Computed values

r²SCAN gives monoclinic Hg6Si2O7 (C2/m, no. 12) a formation energy of -1.4 eV per atom.

r²SCAN predicts that ReOsAl3Si (P4/mmm) has a density of 9.83 g/cm³ and a cohesive energy of 5.74 eV/atom.

r²SCAN gives orthorhombic Mn3Os (Cmcm, no. 63) a net magnetic moment of 0.9 μB per atom.

r²SCAN gives cubic Ti6GeSb (Pm-3, no. 200) a net magnetic moment of 0.7 μB per atom.

r²SCAN+D4 predicts that monoclinic NbSe2I2 (C2/m, no. 12) has a volume of 31 Å³ per atom.

r²SCAN gives orthorhombic Cu2HfCl4F2 (Fmmm, no. 69) a net magnetic moment of 0.0 μB per atom.

r²SCAN+rVV10 predicts that tetragonal Ti2TaTc (P4mm, no. 99) has a volume of 16 Å³ per atom.

r²SCAN gives monoclinic ThAsNSe2 (P21/m, no. 11) a density of 6.76 g/cm³ and a cohesive energy of 4.89 eV/atom.

HSE06+D3 gives rhombohedral CsGeBr3 a theoretical least direct gap of 1.56 eV, a density of 4.27 g/cm³ and an energy above competing phases of -27 meV/atom.

PBE gives tetragonal Sc2Ir5B3 (P4/mbm, no. 127) a density of 13.56 g/cm³, a cohesive energy of 7.12 eV/atom and a states at Fermi level of 0.10 per eV per atom.

PBE predicts that orthorhombic NdIr2B2 (Fddd, no. 70) has a density of 12.04 g/cm³, an energy above competing phases of -96 meV/atom and a states at Fermi level of 0.44 per eV per atom.

r²SCAN+rVV10 gives monoclinic Nb2V2O7F5 (Cm, no. 8) (remark: the magnetic order is undecided) a largest atomic moment of 0.74 μB, a magnetisation of 0.04 T and a lead of parallel spins over the best other order of 0.0 meV per magnetic atom.

r²SCAN gives trigonal Re3C (P-3m1, no. 164) a density of 19.20 g/cm³, an energy above competing phases of 10 meV/atom, a cohesive energy of 7.61 eV/atom and a states at Fermi level of 0.38 per eV per atom.

r²SCAN0 gives rhombohedral Be4(BO4)(PO4) (R3, no. 146) a theoretical least direct gap of 8.64 eV, a density of 3.04 g/cm³ and an energy above competing phases of 24 meV/atom.

PBE predicts that monoclinic La3Ti4O12 (Pm, no. 6) has a volume of 13 Å³ per atom.

r²SCAN+rVV10 predicts that monoclinic Rb5Pd2Cl9 (P2/m, no. 10) has a formation energy of -1.7 eV per atom.